Computed values

Compound	Symmetry	System	Method	Result
AsSe2	C2/m, No. 12	-	r2SCAN+D4	crystal density 5.35 g cm⁻³; energy relative to competing phases 58 meV/atom
L10 NiPt	P4/mmm	(101) surface	r2SCAN meta-GGA	r2SCAN E_ad(H2O) -0.55 eV; r2SCAN E_ad(NH3) -0.92 eV; H2O adsorption energy minus NH3 adsorption energy with the r2SCAN meta-GGA functional 0.365 eV
Au2TeS	Cm, No. 8	-	r2SCAN+rVV10	total magnetic moment per atom 0.00 μB/atom
VMo7(P2O7)8	P-1, No. 2	-	r2SCAN+U	modulus of elasticity in shear 48 GPa; Young's modulus (Y) 114 GPa
K3Mo2Cl9	P6_3/m, No. 176	-	r2SCAN+U+rVV10	total magnetic moment per atom 0.00 μB/atom
InGa3Nb12O36	Cm	-	r2SCANh	calculated band-gap energy 3.90 eV
PtSi3P2	P1, No. 1	-	r2SCAN meta-GGA	formation enthalpy -0.44 eV per atom
Ti2Ge	I4/mcm, No. 140	(312) slab	r2SCAN meta-GGA	workfunction 3.96 eV
ScGaO3	P6_3cm, No. 185	-	r2SCAN+rVV10	energy separation to the next conduction band at the CBM 1.13 eV; minimum splitting between the top two valence bands near the VBM 0.00 eV; hole effective mass in the lightest direction 1.64 mₑ; effective hole mass m_h* along the direction of largest mass 4.21 mₑ; absolute VBM offset between spin channels 0.00 eV; vertical energy spacing from the valence band edge to the next band below 0.09 eV
Ag2HgSiSe3S	Cm, No. 8	-	QSGW with the vertex	E_g (QSGW with vertex corrections) 1.52 eV; E_g^dir (QSGW + vertex) 1.56 eV
Ti8CN2	C2/m, No. 12	-	r2SCAN meta-GGA	modulus of elasticity in shear 89 GPa; Young's modulus (Y) 227 GPa
MoSI	F-43m	-	HSE06 hybrid DFT	calculated smallest direct gap 1.95 eV